Compound, System, Functional, Remark, "Passivation reaction energy referenced to molecular Br2 (E_F at Ge mid-gap, negative = exothermic) [eV]", "ΔE_pass (from HBr, 1/2 H2 released, E_F at Ge midgap, negative if exothermic) [eV]"
a Ge dangling bond (backed by two Ge and one O) with added Br near the interface of GeO2 on Ge(001), 0.8 Å into the Ge from interface 1, HISS, "one site in one model; the site was built around H, so may be tight; a lower structure may be missing; not checked against measurements", -0.89, -0.32